{"formula": "+2.5%-strained Si(111) with a mixed 2:1 H/I termination", "xc": "LDA", "grafting reaction energy [eV per site]": -0.274, "IE [eV]": 5.02, "electron affinity energy [eV]": 4.71}